DFT results

DFT-r2SCAN predicts that PdNi$_2$Al (No. 123) (-1.5% uniaxial strain parallel to [001]) (remark: without LO-TO splitting) has a top zone-centre optical mode of 306 cm⁻¹.
DFT-PBEsol predicts that TiAu$_2$Al (No. 225) (remark: without LO-TO splitting) has a top zone-centre optical mode of 226 cm⁻¹.
DFT-PBEsol predicts that Ta$_4$NiIr$_7$ (No. 12) ((001) in-plane biaxial strain of -1%) (remark: without LO-TO splitting) has a top zone-centre optical mode of 216 cm⁻¹.
HSE03+SOC predicts that ZnPtAs (F-43m) (remark: without LO-TO splitting) has a top zone-centre optical mode of 162 cm⁻¹.